Computed values

When Al2VCl8 (space group C2/c) is calculated with r²SCAN+U+rVV10, the root-mean-square displacement of Al along one axis at 298 K is 0.145 Å, the root-mean-square displacement of V along one axis at 298 K is 0.138 Å and the root-mean-square displacement of Cl along one axis at 298 K is 0.165 Å. When Y2W2O7 (yttrium tungsten oxide) (space group C2/m) is calculated with r²SCAN+U, the root-mean-square displacement of Y along one axis at 298 K is 0.074 Å, the root-mean-square displacement of W along one axis at 298 K is 0.054 Å and the root-mean-square displacement of O along one axis at 298 K is 0.076 Å.